According to ωB97X-D3(BJ), the product complex of the gas-phase protolysis W((CH3)3CN)2(N(CH3)2)2 + N2H4 → W((CH3)3CN)2(N(CH3)2)(NH2NH) + HN(CH3)2 (S = 0) has a tungsten–nitrogen distance for the bond that the reaction cleaves of 2.27 angstrom, a Mayer bond order for the tungsten–nitrogen bond that undergoes cleavage in the reaction of 0.45, a hydrogen–nitrogen distance for the bond that the reaction cleaves of 2.30 angstrom, a Mayer bond order for the hydrogen–nitrogen bond that undergoes cleavage in the reaction of 0.00, a tungsten–nitrogen distance for the bond that the reaction forms of 2.09 angstrom and a bond order (Mayer) of the W–N bond formed on going from reactants to products of 0.90. At the ωB97X-D3(BJ) level, the gas-phase protolysis WO(NH2)3Cl + NH3 → WO(NH2)4 + HCl shows a length of the new tungsten–nitrogen bond in the first reaction product of 1.98 angstrom, a MBO of the newly formed W–N bond in product 1 of 1.19, a Hirshfeld atomic charge of tungsten in product 1 of 0.76 e, a length of the newly formed H–Cl bond in the second product of 1.28 angstrom and a Mayer bond order of the second product's new hydrogen–chlorine bond of 0.99.